transition-state theory with Eckart tunneling on PW6B95-D3(BJ)//ωB97X-D3(BJ) predicts that the insertion reaction SiCl4 + SiCl2 → Si2Cl6 in the gas phase (remark: the same calculation in ωB97M-V missed its lab check on rates; may be far slower at low pressure) has a log₁₀[k_∞(100 °C)/(cm³ molec⁻¹ s⁻¹)] of -21.0, a log₁₀[k_∞(200 °C)/(cm³ molec⁻¹ s⁻¹)] of -19.6, a log₁₀[k_∞(300 °C)/(cm³ molec⁻¹ s⁻¹)] of -18.8 and a log₁₀[k_∞(400 °C)/(cm³ molec⁻¹ s⁻¹)] of -18.1.